DFT results

Task: estimate the SOGGA result for monoclinic Ag1 Ba1 I3 in C2/m, monoclinic.
Answer: theoretical widest gap near the Fermi level 2.603 eV and theoretical gap between filled and empty levels 2.603 eV

Task: estimate the r2SCAN result for Al5P2Sb3 in Imm2.
Answer: formation energy -0.4 eV/atom

Q: What does HSE12s give for the (100) surface of Na2BaSiSe4 in I-42m (11.1 Å film) (remark: doubtful: it includes the strain energy of another functional's geometry)?
A: The surface energy is 0.3 J/m2.

Task: estimate the r²SCAN+rVV10 result for a (10-10)-oriented hexagonal Al3 Co2 Hf3 Rh1 surface in P-62m, hexagonal (thickness t = 11.9 Å).
Answer: work function 4.1 eV

Task: estimate the PBEsol result for the C_S defect in tetragonal S4 Sn1 Y5 in I4/m, tetragonal (1 out of 12) (remark: doubtful).
Answer: substitution energy 3.2 eV

Q: What does MACE-MPA-0 (machine-learned potential) give for cubic Bi4 Co1 Ni3 Zr4 in P-43m, cubic?
A: The shear modulus (Hill average) is 56.70 GPa, the Young's modulus (Hill average) is 147.7 GPa, the highest zone-centre vibration of the computed cell is 224.2 cm⁻¹, the energy of mixing from ZrNiBi and ZrCoBi in the F-43m structure is -4.606 meV/atom, the Poisson's ratio (Hill average) is 0.302 and the longitudinal speed of sound in a polycrystal is 4.528 km/s.

Task: estimate the sX-LDA result for tetragonal tin disulfide (SnS2) in I-42d, tetragonal.
Answer: theoretical band gap 2.6 eV
Experimentally, SnS2 (phase not stated) has a band gap of 2.18 eV (bulk).

Task: estimate the HSE06 result for the Cd_Ni defect in 2H-barium nickelate (1 out of 6).
Answer: theoretical widest gap near the Fermi level 1.704 eV, theoretical gap between filled and empty levels 1.387 eV, net spin moment of the cell 2 μB and largest spin moment on one atom 0.305 μB

Task: estimate the EAM (force field) result for triclinic Mg2 Pd8 Pt3 in P-1, triclinic (remark: without LO-TO splitting).
Answer: highest zone-center phonon frequency 369 cm-1

Q: What does r2SCAN give for the Va_Mo[0] defect (next to 8 Mo) in tetragonal Mo8 V1 in I4/mmm, tetragonal (simulation box of 27 atoms)?
A: The density of states within about 0.4 eV of the Fermi level is 0.663 states/eV per atom.

Task: estimate the r2SCAN result for the Sn_Zn defect in tetragonal Ga1 Ir2 Zn2 in P4/mbm, tetragonal (1 out of 12).
Answer: lattice constant a 6.304 Å, lattice constant c 3.899 Å, mean distance from the doped site to its 15 nearest neighbours 3.034 Å and change in volume per atom 1.354 %

Q: What does HISS give for Rb2RhCo2S4 in Fmmm?
A: The largest spin moment on one atom is 1.089 μB.

Task: estimate the r2SCAN result for orthorhombic Fe3 Ni5 in Cmmm, orthorhombic.
Answer: bulk modulus 205 GPa

Q: What does PET-OMAD-S+D3(BJ) (machine-learned potential) give for rhombohedral Br1 H2 Lu1 in R-3m, rhombohedral?
A: The bulk modulus is 56 GPa.

Q: What does SevenNet-0 (machine-learned potential) give for Mg2CdZn2Se5 in R3m?
A: The volume is 26 Å³/atom.

Task: estimate the PBEsol result for a (001)-oriented cubic Ni1 S1 Se1 surface in P213, cubic (thickness t = 5.7 Å).
Answer: surface energy 0.4 J/m2

Task: estimate the rMS-RPBEl result for NbIrCu4 in F-43m.
Answer: density of states within about 0.4 eV of the Fermi level 0.348 states/eV per atom

Q: What does HSE06 give for Ge3Si2 in I41/amd?
A: The theoretical band gap is 1.0 eV.
In experiments on Si0.4Ge0.6 (alloy, amorphous), the optical gap is 1.41 eV (film, hydrogenated alloy).

Q: What does PBEsol give for a (110)-oriented orthorhombic Mg3 Pt2 Zr1 surface in Pmc21, orthorhombic (thickness t = 11.2 Å)?
A: The density of states within about 0.2 eV of the Fermi level is 0.600 states/eV per atom.

Task: estimate the PBEsol result for the Mn_Ta defect in trigonal Ta1 Ti1 W1 in P3m1, trigonal (1 out of 9).
Answer: substitution energy 0.0 eV

Task: estimate the HSE06 result for hexagonal Co1 Pt2 in P-62m, hexagonal.
Answer: theoretical band gap 0.0 eV

Task: estimate the HSE06 result for triclinic C2 Ca1 N2 S2 in P-1, triclinic.
Answer: lattice constant a 5.900 Å, lattice constant b 5.900 Å and lattice constant c 7.829 Å

Q: What does HSE06 give for the (0001) facet of trigonal tellurium (Te) in P3121, trigonal (thickness t = 7.9 Å)?
A: The theoretical band gap is 0.0 eV.
As measured, bulk Te (P3121) has a band gap of 0.33 eV (0 K).

Q: What does PBEsol give for the Mn_Ni defect (next to 4 Al and 8 Ni) in orthorhombic Al3 Ni5 in Cmmm, orthorhombic (1 out of 20)?
A: The density of states within about 0.4 eV of the Fermi level is 0.508 states/eV per atom, the spin polarisation near the Fermi level is -7.56 %, the net spin moment of the cell is 3.277 μB and the largest spin moment on one atom is 2.920 μB.

Task: estimate the HSE06 result for the H_i[0] defect in tetragonal Pt12 Sc1 Sn3 in P4/mmm, tetragonal (simulation box of 32 atoms).
Answer: density of states within about 0.4 eV of the Fermi level 0.289 states/eV per atom

Q: What does DD-PBE0 give for orthorhombic Al1 In1 N6 Sc4 in Pmm2, orthorhombic?
A: The theoretical widest gap near the Fermi level is 1.455 eV and the theoretical gap between filled and empty levels is 1.455 eV.

Q: What does LDA give for the Va_Ga[0] defect (5-fold site) in tetragonal Ga3 Rh1 Sr1 in I4mm, tetragonal (simulation box of 25 atoms)?
A: The density of states within about 0.4 eV of the Fermi level is 0.544 states/eV per atom.

Q: What does r²SCAN+SOC give for a (11-20)-oriented rhombohedral Ba6 Ir1 Pt1 surface in R-3, rhombohedral (thickness t = 11.4 Å)?
A: The theoretical band gap is 0.0 eV.

Q: What does r²SCAN+rVV10 give for the (100) surface of Ta2VO6 in P42/mnm (9.5 Å film) (remark: not the ground state)?
A: The surface energy is 1.7 J/m2.

Q: What does PBEsol give for Te substituting for Sb (next to 4 Ga) in InGa4As2Sb3 in I-4m2 (1 in 15) (remark: doubtful)?
A: The substitution energy is -0.2 eV.

Task: estimate the r²SCAN+D4 result for the Br_I defect (2-fold site) in monoclinic Cd3 Cl1 I2 Sb1 in Pm, monoclinic (1 out of 8) (remark: doubtful: it includes the strain energy of another functional's geometry).
Answer: substitution energy -0.3 eV

Task: estimate the PBEsol result for rhombohedral Bi1 K1 Se1 Te1 in R3m, rhombohedral.
Answer: lowest optical phonon at the zone centre (negative if imaginary) 69.23 cm⁻¹